First-principles data

formula, space group, method, result
MgMn2Pd5, I4/mmm, DFT-r2SCAN, enthalpy of formation -0.52 eV per atom
antiperovskite Rb3OBr, -, r²SCAN+rVV10, convex hull distance ΔE_hull 24 meV/atom; cohesion energy 2.82 eV per atom; crystallographic density Dx 3.66 g/cm³
V2WRu3, P4/mmm, DFT-r2SCAN, interband part of Im ε(ω) at a photon energy of 0.5 eV 68; interband part of Im ε(ω) at a photon energy of 0.75 eV 55; interband part of Im ε(ω) at a photon energy of 1 eV 48; interband part of Im ε(ω) at a photon energy of 1.25 eV 52; interband part of Im ε(ω) at a photon energy of 1.5 eV 41; interband part of Im ε(ω) at a photon energy of 2 eV 43
Au7P10I, P-31m, DFT-r2SCAN, n-type DOS effective mass 0.53 m_0; conduction band effective density of states Nc at 300 K 9.7e+18 cm^-3; energy separation to the next conduction band 1.13 eV; mh 0.67 m_0; hole density-of-states effective mass 3.3 m_0; 300 K effective density of valence-band states NV 1.5e+20 cm^-3